Simulation summary

Calculations on an Ru atom inserted into amorphous Ta3N5 (charge +4, Fermi level at mid-gap, mean over cells' lowest sites) with r²SCAN+rVV10 on r²SCAN geometries (remark: not checked against measurements; a learned potential made the glass; the glass settled further in some cells) yield a solution energy relative to bulk Ru of 0.08 eV and a solution energy relative to a free Ru atom of -6.59 eV. With optB88-vdW//rev-vdW-DF2, we obtain for the elementary step CH2CHCC* + * → CHCHCC* + H* on Mo(321) (remark: not checked against measurements) an energy change of the surface reaction, each species adsorbed on its own of -0.36 eV. Calculations on an inhibitor layer of trichloro(propyl)silane (bound by Si(nPr)Cl3 + H* → SiC3H7Cl2* + HCl) on amorphous SiO2 with 4.1 OH per nm² (1.45 nm² cell) with optB88-vdW//r²SCAN+rVV10 (remark: r2SCAN+rVV10 missed its lab check on layers' densities and losses; one patch of a glass that a learned potential made; the slab has a lower form; this layer may not form) yield a reaction energy per additional molecule on increasing the coverage from 0 to 0.7 nm⁻² of -0.85 eV, a reaction energy per additional molecule on increasing the coverage from 0.7 to 1.4 nm⁻² of -0.76 eV, a reaction energy per additional molecule on increasing the coverage from 1.4 to 2.1 nm⁻² of -0.65 eV, a reaction energy per additional molecule on increasing the coverage from 2.1 to 2.8 nm⁻² of -0.44 eV and a reaction energy per additional molecule on increasing the coverage from 2.8 to 3.4 nm⁻² of -0.02 eV. With CCSD(T)//PBE0-D3(BJ), we obtain for the gas-phase reaction Sb(NMe2)3 → SbH(NMe2)2 + MeN=CH2 (remark: not checked against measurements) a ΔH(298 K) of reaction of 107.0 kJ/mol. Calculations on gaseous Ag(allyl) (name: (allyl)silver) with ωB97M-V//ωB97X-D3(BJ) yield an Ag 5s AO contribution to the excess-electron MO (optimized anion) of 63 %, a C 2p AO contribution to the excess-electron MO (optimized anion) of 17 %, a proportion of the additional electron's orbital in the relaxed negative ion not described by the free atoms' occupied shells of 16 % and a root-mean-square radius of the excess electron's orbital at the optimized anion geometry of 2.7 angstrom. Calculations on the gas-phase ion-pair formation e⁻ + TaCl4(OtBu) → TaCl3(OtBu)⁺ + Cl⁻ + e⁻ with PBE0-D3(BJ)//ωB97X-D3(BJ) (remark: not checked against measurements) yield a minimum energy thermochemically required for the reaction at 0 K of 6.56 eV. Calculations on the isolated neutral O–La diatomic system (lowest electronic state found, classical scattering by the repulsive part of the potential, O striking La at rest, by laboratory energy) with scalar-relativistic r²SCAN (remark: not checked against measurements; the basis may hold a barely bound electron too tightly) yield a nuclear stopping cross section per target atom at a projectile energy of 3346 eV of 266 eV Å². Calculations on the reaction Al(CH3)2F* → Al(CH3)2* + F* on Rh(211) with rev-vdW-DF2 (remark: this method puts whole depositions too far uphill) yield an energy change of the surface reaction, each species adsorbed on its own of 0.70 eV. Calculations on the reaction BiS(g) → Bi(g) + S(g) with CCSD(T)//ωB97X-D3(BJ) (remark: not checked against measurements) yield a BDE(0 K) of 3.16 eV. Calculations on substitutional Co on the Si site (Co_Si) in titanium disilicide (Fddd, orthorhombic) with PBEsol on r²SCAN geometries (remark: not checked against measurements) yield a defect formation energy of dissolved Co, chemical potentials fixed by bulk Co and bulk Si of 1.63 eV. With rev-vdW-DF2, we obtain for the Ti_Ru defect 3.0 Å below the Ru(10-10) surface a height of the titanium atom over the uppermost atoms of the pristine surface of -2.99 angstrom, an off-center displacement of Ti of 0.02 angstrom, a distance between Ti and the closest Ru atom of 2.65 angstrom, a net charge on titanium (Bader partitioning) of 1.28 e and a Δr_max (host atoms) of 0.03 angstrom. With r²SCAN + T-matrix and Boltzmann transport, we obtain for substitutional Te (Te_Si) in elemental silicon-I (charge +1, 1 unpaired electron, no free-carrier scattering) (remark: this method missed its lab check on dopants that give free carriers; leaves out scattering by the defect's spin or reorientation; rough, as it's largely extrapolated to long waves; sensitive to a small gap between the defect's levels) a lattice thermal conductivity (LTC) with 1 × 10^21 defects/cm^3 at room temperature of 19.5 W/(m·K).